Computed values

Task: estimate the r²SCAN+rVV10 result for WIrO4 (space group P-6m2, no. 187) (remark: doubtful: it includes the strain energy of another functional's geometry).
Answer: heat of formation -0.9 eV atom⁻¹

Q: What does r2SCAN meta-GGA give for NaLaZr2O6 (space group Fm-3m, no. 225) (remark: doubtful: it includes the strain energy of another functional's geometry)?
A: The ΔE relative to Amm2 is 97.99 meV/atom.

Q: What does DFT (PBE) give for GeSi2N4 (space group Cc, no. 9) (uniaxially strained by -2.4% along [010], zero transverse strain)?
A: The uniaxial stress (+ tensile, − compressive) is -10.90 GPa.

Task: estimate the DFT (PBE) result for SnSi2 (space group I4/mmm, no. 139).
Answer: electronic density of states near the Fermi level (within about 0.2 eV) 0.469 states/eV per atom, mean Fermi velocity ⟨v_F⟩ 11.90 10⁵ m/s and ΔE relative to Imm2 267.3 meV/atom

Q: What does DFT (PBEsol) give for ZrTiSi2 (space group Pmmm, no. 47) (remark: doubtful: it includes the strain energy of another functional's geometry)?
A: The heat of formation is -0.6 eV atom⁻¹.

Task: estimate the PET-OMat-S (machine-learned potential) result for PdNi3SiGe3 (space group Pm, no. 6).
Answer: softest optical mode frequency at q = 0 (negative if unstable) 98.33 cm-1

Q: What does PET-OMAD-S (machine-learned potential) give for LiTiRh2 (space group Fm-3m, no. 225)?
A: The heat of formation is -0.6 eV atom⁻¹.

Task: estimate the HSE06@PBE result for lithium disilicate (space group Ccc2, no. 37) (+3% isotropic strain within the (001) plane).
Answer: calculated min. direct gap 7.042 eV